{"compound": "monoclinic ZrO2", "system": "Be_{Zr} defect, charge -1, spin 1/2, about C1 symmetry, nucleus: Zr with 7 O at 2.04 to 2.27 Å, 2.27 Å from the atom with the most spin", "method": "PBEsol on HSE06 geometries", "remark": "this charge is never the stable one", "quadrupole coupling eQVzz/h of ⁹¹Zr [MHz]": -24.2, "net spin on the atom (in its Voronoi cell) [electrons]": -0.005}
{"compound": "ordered Hf0.5Zr0.5O2", "space_group": "Pc, no. 7", "system": "Al_{Hf}-W_{Hf} associate, polar orthorhombic phase, Hf and Zr in alternate (001) planes, charge -2, spin 3/2, about C1 symmetry, nucleus: Zr with 7 O at 2.04 to 2.24 Å, 3.39 Å from the atom with the most spin", "method": "DD-PBE0 on HSE06 geometries", "remark": "not checked against measurements", "quadrupole coupling eQVzz/h of ⁹¹Zr [MHz]": 16.3}